- B1 lithium bromide: HSEsol TO phonon at Γ 172 cm⁻¹; vs measured: zone-centre TO phonon 170.9 cm⁻¹ (300 K)